First-principles data

Task: estimate the r2SCAN result for aluminum at the indium position in zinc-blende InP (#216) (charge-neutral).
Answer: on-site force constant of Al (in any direction) 9.6 eV/Å²

Task: estimate the r2SCAN result for Al on In's site in wurtzite InN (P63mc) (neutral).
Answer: on-site force constant of Al (softest direction) 16.6 eV/Å², on-site force constant of Al (intermediate direction) 16.6 eV/Å² and on-site force constant of Al (stiffest direction) 16.7 eV/Å²

Q: What does r2SCAN give for aluminum at the boron position in cubic BAs (charge-neutral)?
A: The on-site force constant of Al (in any direction) is 18.1 eV/Å².

Task: estimate the PBEsol result for aluminum at the indium position in bixbyite In2O3 (#206) (In site with S6 symmetry, neutral charge state).
Answer: on-site force constant of Al (softest direction) 10.2 eV/Å², on-site force constant of Al (intermediate direction) 13.0 eV/Å² and on-site force constant of Al (stiffest direction) 13.0 eV/Å²

Task: estimate the r2SCAN result for an interstitial aluminum atom in diamond-cubic Ge (#227) (net charge +1 e).
Answer: on-site force constant of Al (in any direction) 5.9 eV/Å²

Task: estimate the r2SCAN result for an interstitial aluminum atom in diamond cubic Si (net charge +1 e).
Answer: on-site force constant of Al (in any direction) 8.2 eV/Å²

Q: What does r2SCAN give for zinc-blende AlP?
A: The on-site force constant of Al (in any direction) is 11.3 eV/Å².